slab of Si0.5Ge0.5(100) with OH and H bonded to the Si and Ge atoms of each dimer, respectively, on alternating sides of the row, etch step (*Ge)(*GeH)(*Si)Si(OH) + HF(g) + H2O(g) → (*Ge)(*GeH)(*Si)SiF + H2O(g) + H2O(g) (HF replacing OH, with H2O as the proton's relay), Si site with initial bond lengths Si–O 1.66 Å, Si–Si 2.36 Å, Si–Ge 2.40 and 2.47 Å, cleavage of the 1.66 Å bond, 1.22 nm² surface cell by r2SCAN+rVV10 (remark: this method missed its lab check on barriers; one random arrangement of the alloy; the saddle covers only part of the step) => Ea (from the adsorbed state) 0.47 eV, relative TS energy (separated reactants = 0) -0.87 eV, reverse activation energy relative to the adsorbed products 0.38 eV, effective barrier (largest energy rise from an earlier to a later state along the pathway, including desorption) 0.94 eV
Nb3Al [Pm-3n], Nb vacancy by r2SCAN meta-GGA (remark: the lattice has imaginary phonons in one or more functionals) => relaxation volume in a 216-site supercell -6.3 Å³, distance from the vacancy to the nearest Nb atom 2.38 Å
amorphous ZrO2, reaction Zr-O + NH3 → Zr-NH2 + H-O of one molecule with one Zr-O bond, at one 2.03 Å bond picked for a low transition state, with the attacked Zr bonded to 7 O, and the leaving O to 3 Zr at angles of 106° and 110° to the bond by rev-vdW-DF2 on r2SCAN+rVV10 geometries (remark: barely checked against measurements; a learned potential made the glass; other bonds change too; probably about 0.2 eV too low, to judge by coupled cluster on molecules; the search is unsure in glasses with a metal; includes the molecule's move from another atom, where it may react more easily; the attacked bond doesn't fully break) => transition-state energy above the molecule's lowest state beside the bond 0.55 eV
amorphous multicomponent oxide with In, Ga and Zn cations in a mole ratio of 1:3:6, O atom (neighbours Ga at 1.84 Å (which has 4 O), Ga at 1.84 Å (4 O), Zn at 1.96 Å (3 O); 3.66 Å from the defect) at an O vacancy holding one H (charge 0; as H on metal; the missing O was bonded to 4 Zn; nearest metals Zn at 2.0 Å, Zn at 2.0 Å, Zn at 2.0 Å, Zn at 2.2 Å and Zn at 3.2 Å) by HSE06 on r2SCAN geometries (remark: not checked against measurements; a learned potential made the glass; it may ionize in a larger cell; this form is never the stable one in HSE06) => ¹⁷O isotropic hfcc -47.4 MHz, oxygen-17 principal hyperfine parameter A of smallest magnitude -40.8 MHz, oxygen-17 principal hyperfine parameter A of intermediate magnitude -41.0 MHz, oxygen-17 principal hyperfine parameter A of largest magnitude -60.4 MHz
the transition state of the gas-phase silylation TiI4 + Si2H6 → Ti(SiH3)I3 + SiH3I, singlet path by ωB97X-D3(BJ) => breaking Ti–I bond length 2.72 Å, Mayer bond order for the Ti-I bond being cleaved 0.73, breaking Si–Si bond length 2.73 Å, Mayer bond-order index for the dissociating Si-Si bond 0.34, distance between the Ti and Si atoms of the bond being made 2.51 Å, Mayer bond order of the incipient Ti···Si bond 0.77
glassy Ga2O3, Ga atom (bonded to 5 O at 1.85 to 2.02 Å) (the 3rd highest in coupling of 3 such), quenched, defect-free, sample ID 2 by r2SCAN meta-GGA (remark: such values missed their lab check; a learned potential made the glass) => ⁷¹Ga quadrupolar coupling constant C_Q -15.4 MHz, quadrupolar asymmetry parameter ηQ 0.17
gaseous Ir(EtCp)(C2H4)2⁻, doublet, anion of: (ethylcyclopentadienyl)bis(ethylene)iridium by ωB97X-D3(BJ) (remark: the ion is at best metastable) => minimum Ir–C distance between central atom and ligand 2.066 Å, maximum centre-to-ligand Ir–C distance 2.766 Å, C2H4-Ir-C2H4 angle 100 degrees, smallest C2H4-Ir-EtCp angle 128 degrees, largest C2H4-Ir-EtCp angle 132 degrees
atomic boron overlayer on the cobalt (0001) surface, slab area 0.85 × 10⁻¹⁴ cm² per cell by rev-vdW-DF2 (remark: not checked against measurements) => average formation energy per adsorbate at a coverage of 1.2 nm⁻², relative to gas-phase BH3 and H2 -0.46 eV
isolated slab with 8 metal-atom layers built from bulk P21/c Hf0.5Zr0.5O2 in the (-101) orientation, layered Hf/Zr ordering, 5 adsorbed H2O per face, 35 Å² surface cell by r2SCAN+rVV10 (remark: not checked against measurements; some molecules are loosely bound and turn easily; sensitive to the arrangement of H; the k-mesh can miss a band edge) => ionization energy averaged over both surfaces 6.30 eV, electron affinity E_vac − EC (avg. of both sides) 1.93 eV, theoretical E_gap (counting any surface states) 4.37 eV
H at an interstitial site in amorphous In-Zn oxide (In:Zn = 2:1 at. ratio), sample mean by HSE06 (relaxed in HSE06) + transition-state theory with r2SCAN prefactors (remark: a learned potential made the glass; the activation energy is too high, to judge by measurements) => diffusion activation energy of the defect (charge state +1, 100–400 °C) 1.30 eV
BN [P63mc], (11-20) inversion domain boundary with the IDB* structure by PBEsol on r2SCAN geometries (remark: not checked against measurements) => planar fault energy 941 mJ/m²
polar orthorhombic (Pca21) HfO2 with Sc on 3.12% of the cation sites and F on 1.56% of the anion sites, stress-free, one quasi-random Hf31ScO63F cell, uniform polarization reversal through the tetragonal structure by GGA-PBEsol (remark: the same calculation in r2SCAN+rVV10 missed its lab check; real films switch at far lower fields) => homogeneous-switching coercive field from the path's steepest slope, forward 18.6 MV/cm, intrinsic coercive field from max. dE/dP along the path, backward switching 17.6 MV/cm
monoclinic HfO2, As on the O site (As(O)), threefold-coordinated O site, charge state -1, As displaced off-site on relaxation by GGA-PBEsol => shortest As–Hf distance among the neighbors of As and of its initial site 2.44 Å, k_stretch(As–Hf) for the Hf closest to As among those adjacent to it or to its initial site 11.4 eV/Å², distance r(As–Hf) to the 2nd nearest of the Hf atoms adjacent to As or to its site before relaxation 2.46 Å, As–Hf stretching force constant for the 2nd nearest Hf atom among the neighbors of As and of its initial site 11.4 eV/Å², d(As–Hf) for the 3rd closest Hf neighboring As or its starting site 2.65 Å, longitudinal spring constant between arsenic and its 3rd nearest hafnium atom among the neighbors of its relaxed and initial positions 4.7 eV/Å²
wurtzite GaN [P63mc], Ge on Ga's site by DD-RSH-CAM + a hydrogenic model with r2SCAN's band mass (remark: this method missed its lab check) => donor level (+/0) above Ev 3.61 eV, donor level (+/0) below Ec 0.03 eV; vs experimental value: GaN (P63mc): defect level below the conduction band = 30 meV (for Ge, donor, Ga site, optical studies)
amorphous In-Ga-Zn oxide (In:Ga:Zn = 5:1:3), O atom (bonded to 3 In and 1 Zn; 2.79 Å from the defect) at an O vacancy (charge 0; the missing O was bonded to 3 In and 1 Zn; nearest metals Zn at 1.6 Å, In at 2.0 Å, In at 2.2 Å, In at 2.4 Å and In at 3.6 Å) by LAK on r2SCAN geometries (remark: such values missed their lab check; a learned potential made the glass; it may ionize in a larger cell) => ¹⁷O quadrupolar coupling constant C_Q -1.66 MHz
fluorosilicate glass (SiOF) with 7 atomic percent fluorine (model composition Si36F8O68), reaction Si-O + H2 → Si-H + H-O of one molecule with one Si-O bond, lowest among the bonds of this kind examined by rev-vdW-DF2 on r2SCAN+rVV10 geometries (remark: barely checked against measurements; the glass is a bond-switching model; probably about 0.2 eV too low, to judge by coupled cluster on molecules) => relative TS energy ΔETS (w.r.t. the gas-phase reactant and guest-free glass) 2.10 eV
ferroelectric LiNbO3 [R3c], interstitial As by HSE06 hybrid DFT (remark: a lower state may be missing; the host's gap is unsure; the guest may have taken a host atom's site; this method missed its lab check) => transition level (3+/−) above Ev 4.29 eV, transition level (3+/−) below Ec 0.94 eV
pristine Mo(110), reaction Zr(NMe2)4 → Zr(NMe2)3* + NMe2* (Zr(NMe2)4 = tetrakis(dimethylamido)zirconium), 1.12 nm² of surface per supercell by r2SCAN+rVV10 (remark: not checked against measurements) => reaction energy from the separated reactants to the adsorbed products -4.02 eV
silicon (100) surface, 2×1 dimer reconstruction, with one chlorine atom on each dimer atom, reaction Cl* + Si2H6 → SiH3* + SiH3Cl, 1.18 nm² surface unit cell, gas-phase pressure of 10 Pa by transition-state theory on HSE06-D3(BJ)//r2SCAN+rVV10 (remark: r2SCAN+rVV10 missed its lab check on sticking probabilities; a higher saddle may lie on the way; a lower, reacted state exists; the saddle covers only part of the step; with estimated vibrations) => log10 of the first-order rate constant for reaction of the adsorbed species, in s⁻¹, at 250 °C -11.2
pristine Ru(0001), reaction MoO2Cl2 → MoOCl* + O* + Cl* (in which further bonds part too), 1.01 nm² surface unit cell, gas-phase pressure of 10 Pa by transition-state theory on optB88-vdW//r2SCAN+rVV10 (remark: r2SCAN+rVV10 missed its lab check on sticking probabilities; a higher saddle may lie on the way; other bonds change too; the adsorbed molecule has a nearly broken bond; the product can fall back, so it assumes a further step that takes 1 s; the saddle may be that of another motion; with estimated vibrations) => log10 of the net rate per site in s⁻¹ at 150 °C, ignoring competing reactions 0.7, log10 of the net rate per site in s⁻¹ at 250 °C, ignoring competing reactions 0.6, log10 of the net rate per site in s⁻¹ at 350 °C, ignoring competing reactions 0.5, log10 of the net rate per site in s⁻¹ at 450 °C, ignoring competing reactions 0.5
amorphous In-Ga oxide (In:Ga = 1:2), In atom (bonded to 5 O; 3.73 Å from the defect) at interstitial H (charge -1; as a hydroxyl; nearest metals In at 2.6 Å, In at 2.7 Å, Ga at 2.9 Å, Ga at 3.0 Å and Ga at 3.2 Å) by r2SCAN meta-GGA (remark: not checked against measurements; a learned potential made the glass; metals trap two of the electrons, and in HSE06 such forms are almost never as stable as charge +1; includes a lasting rearrangement of the glass; without the cell's charged background, about 0.2 eV higher per unit of positive charge; with the core hole its sign may differ) => In 1s binding energy shift in the initial-state approximation, relative to the In mean in the pristine film 0.31 eV, initial-state ΔBE(In 1s) vs. the same atom without the defect 0.02 eV
gas-phase reaction Ni(PMe3)3 → Ni(PMe3)2 + PMe3 by r2SCAN-D4//PBE0-D3(BJ) (remark: this method missed its lab check) => reaction enthalpy for bond cleavage at 298 K 157.9 kJ/mol
α-cristobalite SiO2(101) with 4.9 Q³ silanols per nm², ordered monolayer of the silanetriol C4H12O3Si (O-H* + R-Si(OH)3 → O-Si(OH)2R* + H2O, R = butyl), grafting density 4.9 molecules/nm², 2 per simulation cell by optB88-vdW on rev-vdW-DF2 geometries (remark: not checked against measurements; the silanes aren't cross-linked) => energy change per molecule on reaction of the gas with the uncoated surface (negative if energy is released) -1.21 eV
Y2Al [Pnma], r2SCAN cell and atomic positions, with c > a > b by r2SCAN meta-GGA => mean Fermi velocity vF 2.82 ×10⁵ m/s